| crystal | space group | system | theory | remark | formation energy [eV per atom] |
|---|---|---|---|---|---|
| CsKRuI₆ | F4̄3m, No. 216 | (1+1) SL | SevenNet-l3i5 (machine-learned potential) | - | -0.85 |
| ZrMnCoSn | F4̄3m, No. 216 | - | TM | doubtful: it includes the strain energy of another functional's geometry | -0.33 |
| Cd₃Hg₃S₄Se₂ | P1, No. 1 | (1+1) SL | PBEsol | - | -0.39 |
| Au₂NiGa | I4/mmm, No. 139 | - | HSE06 | doubtful: it includes the strain energy of another functional's geometry | -0.07 |